DFT results

Task: estimate the RPBE result for body-centered cubic Au (remark: doubtful).
Answer: D(E) averaged from about 0.2 eV below to about 0.2 eV above E_F 0.279 states/eV per atom

Task: estimate the CHGNet 0.3.0 (machine-learned potential) result for ScLaBiAlO6 (No. 146).
Answer: cell volume per atom 12 Å^3/atom

Q: What does GGA-PBEsol give for Ti3Ga (No. 225)?
A: The bulk modulus B is 123 GPa.

Task: estimate the GGA-PBE result for LiTiO3 (No. 99).
Answer: calculated energy gap 0.0 eV

Q: What does PBE+D3(BJ) give for TaWS3Te (No. 156)?
A: The D(E) averaged from about 0.2 eV below to about 0.2 eV above E_F is 0.529 states/eV per atom.

As measured, MnSi (P213) has a formation enthalpy of -58.62 kJ/mol.
Task: estimate the SevenNet-l3i5 (machine-learned potential) result for MnSi (P63/mmc) (started as NiAs type).
Answer: ΔH_f -0.3 eV/atom

Q: What does GGA-PBE give for ZrTiO4 (No. 18)?
A: The maximum distance from Zr to its first-shell neighbors is 2.235 Å.

Q: What does GGA-PBEsol give for Ge3Si (No. 186) ((0001) in-plane biaxial strain of -2.4%)?
A: The total energy per atom referenced to zero strain is 15.78 meV/atom and the average in-plane stress (tensile positive) is -4.925 GPa.